Calculated properties

1. Na5H4F in R-3m, rhombohedral: r2SCAN meta-GGA theoretical largest energy gap near the Fermi level 4.226 eV, theoretical occupied-unoccupied gap 4.226 eV